DFT results

Task: estimate the DD-RSH-CAM with spin-orbit coupling result for tetragonal Ti₂OsIr₂Ge₂ in #122.
Answer: calculated band gap E_g 0.70 eV

Q: What does HSE give for La2Y2O5Se in P-3m1?
A: The calculated band gap E_g is 3.35 eV.

Q: What does HSE give for KCuSc2S4 in Cmcm?
A: The calculated band gap E_g is 1.72 eV.

Task: estimate the r²SCAN result for CdZnPBr in Pna21.
Answer: calculated band gap E_g 1.89 eV

Q: What does r²SCAN give for triclinic Ba₄Mo₃O₁₂(SeO₃) in #1?
A: The calculated band gap E_g is 3.57 eV.

Task: estimate the r²SCAN result for hexagonal CoPt in #194.
Answer: calculated band gap E_g 0.00 eV
In the lab, CoPt (phase not stated) shows a band gap of 0 eV (metallic, no gap).

Task: estimate the HSE result for Li17Zr9N17 in R3m.
Answer: calculated band gap E_g 0.00 eV

Task: estimate the HSE result for monoclinic KIn₃Cr₂V₂Cl₁₂ in #5.
Answer: calculated band gap E_g 2.65 eV

Q: What does G0W0 with spin-orbit coupling give for tetragonal Hf₃Ni₄Sb₄ in #121?
A: The calculated band gap E_g is 1.02 eV.

Q: What does r²SCAN give for rhombohedral Sr₃CaZrO₆ in #167?
A: The calculated band gap E_g is 4.23 eV.

Task: estimate the DD-RSH-CAM with spin-orbit coupling result for BeGaAl2GeN5 in C2221.
Answer: calculated band gap E_g 5.11 eV

Task: estimate the DD-r²SCANH with spin-orbit coupling result for hexagonal KWO₃F in #174.
Answer: calculated band gap E_g 6.06 eV

Task: estimate the HSE result for BaSm2PdO5 in P4/mbm (remark: 4f levels left out).
Answer: calculated band gap E_g 4.03 eV

Task: estimate the G0W0 with spin-orbit coupling result for trigonal Be₃B₇N₇Te₃ in #147.
Answer: calculated band gap E_g 2.95 eV

Task: estimate the HSE result for Lu2Mn2O7 in Fd-3m.
Answer: calculated band gap E_g 2.79 eV

Q: What does r²SCAN give for monoclinic Cs₂Cd₂O₃ in #12?
A: The calculated band gap E_g is 1.33 eV.

Q: What does HSE give for V17S32 in P1?
A: The calculated band gap E_g is 0.39 eV.

Task: estimate the r²SCAN result for hexagonal Ti₁₀Hg₇N₆ in #187.
Answer: calculated band gap E_g 0.00 eV

Task: estimate the HSE result for monoclinic CsInSe₂ in #15.
Answer: calculated band gap E_g 2.95 eV
In experiments on CsInSe2 (phase not stated), the band gap is 2.81 eV.

Q: What does HSE give for tetragonal ordered Mg₀.₇₅Cd₀.₂₅S in #139?
A: The calculated band gap E_g is 1.95 eV.

Q: What does r²SCAN give for Sr2ZnSnN2 in P4mm?
A: The calculated band gap E_g is 0.00 eV.

Q: What does HSE give for monoclinic MgCdSb₄SiBr₈ in #8?
A: The calculated band gap E_g is 1.34 eV.

Q: What does HSE give for RbTaNb2O8 in Cmcm?
A: The calculated band gap E_g is 4.21 eV.

Task: estimate the r²SCAN+rVV10 result for rhombohedral Li₃SnF₆ in #148.
Answer: calculated band gap E_g 3.41 eV